Computed values

## ordered Ba2PdTe0.5S0.5 (space group Imma)
vdW-DF-cx results
remark: doubtful: it includes the strain energy of another functional's geometry
energy relative to the composition-weighted average of Ba2PdS and Ba2PdTe in their Imma forms: 43.33 meV per atom